Crystal; Case; Functional; Remark; Result
bare siloxane-terminated α-quartz SiO₂(0001); reaction AlMe3 → AlMe2* + Me* (dissociative adsorption), computational cell spanning 1.44 nm^2; HSE06-D3(BJ)//r²SCAN+rVV10; one edge is a state of the slab's back; "calculated HOMO–LUMO gap of the thin slab before reaction (including surface states) 7.71 eV; highest occupied orbital energy E_HOMO of the unreacted slab (vacuum level at zero) -9.71 eV; E_LUMO of the slab vs. vacuum (before the step) -2.00 eV"
H-terminated Si(110) (one H per surface Si atom); etch step (*Si)(*SiH)2Si(CH3) + HF(g) → (*Si)(*SiH)SiF(CH3) + *SiH2 (HF breaking the Si-Si chain bond), lateral cell size: 1.25 nm²; HSE06-D3(BJ)//r²SCAN+rVV10; its k-points omit Γ, so the gap may be too wide; "calculated HOMO–LUMO gap of the thin slab before the step, including surface states 2.51 eV; slab valence band maximum (VBM) including surface states, relative to vacuum, before reaction -5.43 eV; energy of the lowest unoccupied state of the initial slab, referenced to vacuum -2.92 eV; calculated E_gap (thin slab, incl. surface states, TS) 2.47 eV; calculated post-reaction thin-slab bandgap (products adsorbed, surface states included) 2.47 eV"